Calculations on a P substitutional on Se (site 2 of 2) in trigonal Zr3S3Se2Te (#156) (7.14% P) with r2SCAN+SOC yield an electronic DOS in a window of about ±0.4 eV centered on the Fermi energy of 0.175 states/eV per atom.

Calculations on Ag3Sn (Cmcm) with AM05 (remark: doubtful) yield an electronic DOS in a window of about ±0.4 eV centered on the Fermi energy of 0.305 states/eV per atom.

With DFT-PBEsol, we obtain for cubic Ta (tantalum metal) (#229) an electronic DOS in a window of about ±0.4 eV centered on the Fermi energy of 1.337 states/eV per atom.

Calculations on tetragonal Zr4GaSb (#124) with DFT-r2SCAN yield an electronic DOS in a window of about ±0.4 eV centered on the Fermi energy of 0.635 states/eV per atom.

With DFT-r2SCAN, we obtain for a Ni substitutional on Si in tetragonal Hf3Si2 (#127) (1 in 12) an electronic DOS in a window of about ±0.4 eV centered on the Fermi energy of 0.672 states/eV per atom.

With MS-PBEl, we obtain for a neutral vacancy on the Te sublattice (site 1 of 3) in monoclinic Y6InTe5 (#12) (36-atom cell) an electronic DOS in a window of about ±0.4 eV centered on the Fermi energy of 0.432 states/eV per atom.

With DFT (LDA), we obtain for hexagonal CrV2WN4 (#187) an electronic DOS in a window of about ±0.4 eV centered on the Fermi energy of 0.513 states/eV per atom.

Calculations on a neutral Sn self-interstitial in trigonal Zr6PdSn2 (#157) (27-atom cell) with LAK yield an electronic DOS in a window of about ±0.4 eV centered on the Fermi energy of 0.710 states/eV per atom.

Calculations on Cu substituting for Ir in Zr3Fe2Ir (P4/mmm) (1 in 4) with DFT-PBEsol yield an electronic DOS in a window of about ±0.4 eV centered on the Fermi energy of 0.702 states/eV per atom, a spin polarization near the Fermi level of 22.38 %, a net μ_spin per cell of 2.744 μB and a highest spin moment of any atom of 0.735 μB.

Calculations on a Nb substitutional on Ta in orthorhombic TaV2Si6 (#21) (1 in 4) with DFT-r2SCAN yield an electronic DOS in a window of about ±0.4 eV centered on the Fermi energy of 0.383 states/eV per atom.

Calculations on tetragonal Mn3Co4Pt (#99) with DFT-PBEsol (remark: doubtful) yield an electronic DOS in a window of about ±0.4 eV centered on the Fermi energy of 1.349 states/eV per atom, a spin polarization near the Fermi level of -12.93 % and a highest spin moment of any atom of 1.821 μB.

Calculations on cubic V2Al3 (#213) with DFT (LDA) yield an electronic DOS in a window of about ±0.4 eV centered on the Fermi energy of 0.982 states/eV per atom.

With DFT-HSE06, we obtain for an O substitutional on N (site 1 of 5) in trigonal Hf7ZrC3N5 (#156) (20% O) an electronic DOS in a window of about ±0.4 eV centered on the Fermi energy of 0.211 states/eV per atom.

Calculations on a Sc substitutional on Ca in tetragonal Ca2Zn7Al (#115) (1 in 8) with DFT-r2SCAN yield an electronic DOS in a window of about ±0.4 eV centered on the Fermi energy of 0.415 states/eV per atom.

Calculations on a neutral Cu self-interstitial in triclinic AuCuSn2 (#1) (24-atom cell) with r2SCAN+D3(BJ) yield an electronic DOS in a window of about ±0.4 eV centered on the Fermi energy of 0.351 states/eV per atom.

With DFT-PBEsol, we obtain for Ta substituting for Mo (site 1 of 3) in W2Mo5C7 (P-6m2) (6.67% Ta) an electronic DOS in a window of about ±0.4 eV centered on the Fermi energy of 0.245 states/eV per atom.